Calculated properties

- amorphous La0.77Lu0.23O1.206N0.196: r2SCAN+rVV10 (remark: a learned potential made the glass) harmonic heat capacity at 500 K 0.333 kJ/(kg K), harmonic heat capacity at 600 K 0.339 kJ/(kg K)
- Fe50Co36B14 glass: DFT (r2SCAN) (remark: a learned potential made the glass) harmonic heat capacity at 100 K 0.233 kJ/(kg K), harmonic heat capacity at 150 K 0.326 kJ/(kg K), harmonic heat capacity at 200 K 0.380 kJ/(kg K), harmonic heat capacity at 250 K 0.412 kJ/(kg K), harmonic heat capacity at 300 K 0.433 kJ/(kg K), harmonic heat capacity at 400 K 0.456 kJ/(kg K)